Au4BSi (C2/m, no. 12) by r²SCAN => average volume per atom 17.3 A^3/atom
AsGa8In4PSb10 (Cm, no. 8) by PET-OMAD-S (machine-learned potential) => shear modulus (VRH average) 23.13 GPa, VRH-averaged elastic modulus E 59.55 GPa, Poisson's ratio from the Hill-averaged bulk and shear moduli 0.287, theoretical Vickers hardness (H_v, empirical model) 3.493 GPa, longitudinal wave speed c_L in a polycrystal 3.742 km/s, isotropic aggregate V_S 2.044 km/s